With RPBE//rev-vdW-DF2, we obtain for atomic Si adsorbed on Ru(0001) precovered with 12.6 Si per nm² (1.59 nm² cell) (remark: the same calculation in rev-vdW-DF2 missed its lab check on clean surfaces; the layer has a lower arrangement that the search missed; the search may have missed a lower arrangement of the layer; the clean surface's cell may differ in width) a change in adsorption energy from the clean surface (positive if weaker) of 0.27 eV.
With DFT (r2SCAN), we obtain for a Ga atom (neighbours O at 1.86, 1.91 and 1.96 Å; nearest metal In at 3.08 Å; 1.82 Å from the defect) with the most spin in its sphere at an O vacancy with one H 3.7 Å away (charge 0; as H on metal; the missing O was bonded to 3 Ga; the metals nearest to the vacant site are Ga at 1.8 Å, Ga at 1.9 Å, In at 2.7 Å, Ga at 2.9 Å and Ga at 3.8 Å) in In-Ga-O in the amorphous phase (In:Ga at. ratio 1:2) (remark: a learned potential made the glass; this form is never the stable one in HSE06) a net s spin on the atom (in its PAW sphere) of 0.134 electrons, a net p spin on the atom (in its PAW sphere) of 0.103 electrons and a net d spin on the atom (in its PAW sphere) of 0.002 electrons.
With r2SCAN on HSE06 geometries, we obtain for a P dopant on a N site complexed with a Be interstitial in wurtzite GaN (space group No. 186) (charge +1, spin 1/2, about Cs symmetry, nucleus: Ga with 4 N at 1.93 to 1.97 Å, 3.88 Å from the atom with the most spin) (remark: this charge is never the stable one) a quadrupole coupling eQVzz/h of ⁶⁹Ga of 9.19 MHz and a net spin on the atom (in its Voronoi cell) of 0.006 electrons.
With PBEsol on HSE06 geometries, we obtain for a Pd dopant on a Si site in 4H-CSi (4H polytype, charge -1, spin 3/2, on the hexagonal site of Si, about C3v symmetry, nucleus: Pd with 4 C at 2.08 to 2.09 Å, part of the defect and with the most spin) (remark: transition-metal guests' couplings missed their lab check; the orbital term is left out, and may be large) an axial ¹⁰⁵Pd hyperfine coupling b (A∥ = a + 2b) of 0.42 MHz.
With RPBE//r2SCAN+rVV10, we obtain for the reaction HCl(g) → Cl(surface) + 1/2 H2(g) on initially bare Co(0001), after adsorbing 9.5 Cl per nm² (0.63 nm² cell) (remark: r2SCAN+rVV10 missed its lab check) a mean reaction energy (from zero up to this coverage) of -0.48 eV.
Calculations on a Nb dopant on a Zr site complexed with a native O interstitial in monoclinic O₂Zr (space group No. 14) (charge 0, spin 1/2, about C1 symmetry, nucleus: Zr with 7 O at 2.06 to 2.30 Å, 3.13 Å from the atom with the most spin) with r2SCAN on HSE06 geometries (remark: this charge is never the stable one; the sign means little, as η is near 1) yield a quadrupole coupling eQVzz/h of ⁹¹Zr of 21.8 MHz.
Calculations on a Zn atom (bonded to 4 O; 2.03 Å from the defect) at an O vacancy (charge +2; the missing O was bonded to 1 Ga and 3 Zn; nearest metals Zn at 2.0 Å, Zn at 2.5 Å, Zn at 2.8 Å, Zn at 2.8 Å and Ga at 3.0 Å) in amorphous In-Ga-Zn-O (In:Ga:Zn = 1:3:6) with LAK on r2SCAN geometries (remark: such values missed their lab check; a learned potential made the glass; includes a lasting rearrangement of the glass) yield a quadrupole coupling C_Q of ⁶⁷Zn of 36.7 MHz.
Calculations on an O atom (bonded to 2 In and 1 Ga; to 2 In and 2 Ga without the defect; 2.49 Å from the defect) at interstitial H (charge -1; as H on metal; nearest metals Ga at 1.6 Å, In at 2.3 Å, In at 2.9 Å, In at 3.5 Å and In at 3.6 Å) in In-Ga-O in the amorphous phase (In:Ga at. ratio 2:1) with DFT (r2SCAN) (remark: such values missed their lab check; a learned potential made the glass; usually not the lowest form at this charge; includes a lasting rearrangement of the glass) yield a quadrupole coupling C_Q of ¹⁷O of 4.61 MHz and a field-gradient asymmetry η of 0.27.
Calculations on the aqueous oxidation of the Ge-Si bond of GeH2(SiH3)-SiH3 (a cluster model of SiGe) by H2O2 (2 further explicit waters, etchant at 1 mol/L, multistep oxidation) with ωB97M-V/C-PCM//B3LYP-D4 (remark: this method missed its lab check; in ωB97M-V/SMD it lies below a neighboring minimum, so is no barrier from that side) yield a Gibbs energy of the first transition state relative to the separated reactants (Si-O forms and 2 H transfers, 25 °C) of 129.7 kJ/mol.
With r2SCAN+rVV10, we obtain for Al-doped layered hexagonal ZnO with charge-compensating cation vacancies (Al on 12.5%, vacancies on 6.25% of cation sites), layers held flat (stress-free, one quasi-random Zn39Al6O48 cell) a lattice constant a of 3.383 Å and a lattice constant c of 4.387 Å.
With r2SCAN+rVV10, we obtain for the band of the rock of CH3 bonded to C (mixed with the Hf-N stretch of N bonded to two C and Hf; rock of CH2 bonded to C and N; the lower in wavenumber of 2 such; one mode per cell) at the reacting site after the step Si-H* + Hf(NEt2)4 → Si-Hf(NEt2)3* + HNEt2 on Si(100)-(2×1):H with one H bonded to each Si of every dimer (1.2 nm² cell) (remark: the product may have lower forms) a share of the named motion in the band of 28 %.
Calculations on an O atom (bonded to 4 In; 3.10 Å from the defect) at interstitial H (charge +1; as a hydroxyl; nearest metals Zn at 2.3 Å, In at 2.6 Å, In at 2.7 Å, In at 2.8 Å and In at 3.0 Å) in In-Zn-O in the amorphous phase (In:Zn at. ratio 2:1) with HSE06 on r2SCAN geometries (remark: such values missed their lab check; a learned potential made the glass) yield a quadrupole coupling C_Q of ¹⁷O of -2.34 MHz.
With ωB97M-V/SMD//B3LYP-D4, we obtain for the aqueous cleavage of the Ti-N bond of Ti(NH2)3-NHTi(NH2)3 (a cluster model of a nitrogen-rich nitride of Ti) by HF with H3O⁺ (3 further explicit waters, etchant at 1 mol/L, its parts already together, a path on which the metal first binds the new group) (remark: this method missed its lab check; includes the metal's uptake of water; the metal may hold too few waters; forms with a further bridge, which can be much lower, were left out) an electronic energy of the intermediate relative to the separated reactants (with the bond whole and a new group other than water on the metal) of -699.2 kJ/mol and an electronic energy of the second transition state relative to the separated reactants (Ti-N breaks) of -649.2 kJ/mol.
With r2SCAN+rVV10, we obtain for a surface Ti atom (bonded to H and 9 Ti; 0.1 Å below the adsorbate-free surface's top heavy atom; one of 3 alike) beside reacted SiMe2(NMe2)2 (split into C4H10NSi (on Ti), 2 × H (on Ti) and C2H6N (on Ti)) on bare (0001)-oriented titanium surface (coverage 0.84 per nm²) (remark: other products may be lower) a bond length Ti-H of 1.89 Å, a shortest bond length Ti-Ti of 2.76 Å and a longest bond length Ti-Ti of 2.99 Å.
Calculations on La diffusion by exchange with a vacancy in Al₂Au (space group No. 225) (on Al's site, paired with a vacancy of Al) with DFT (r2SCAN) yield a Bader charge of La (in the lowest state) of 1.58 e, a magnetic moment of La (in the lowest state) of 0 μB, a relaxation volume (in the lowest state) of 13.0 Å³, a shortest La-Au distance (in the lowest state) of 2.78 Å and a shortest La-Al distance (in the lowest state) of 3.44 Å.
With LAK on r2SCAN geometries, we obtain for a Ga atom (bonded to 5 O; 3.93 Å from the defect) at an O vacancy holding two H (charge 0; as two H on metals; the missing O was bonded to 4 In; nearest metals In at 2.2 Å, In at 2.3 Å, In at 2.4 Å, In at 2.8 Å and Zn at 3.0 Å) in amorphous In-Ga-Zn-O (In:Ga:Zn = 2:1:3) (remark: such values missed their lab check; a learned potential made the glass) a quadrupole coupling C_Q of ⁷¹Ga of -6.1 MHz.